When intermetallic ZrRh₂Cu (I4/mmm) is calculated with MS0, the volume is 15 Å^3/atom.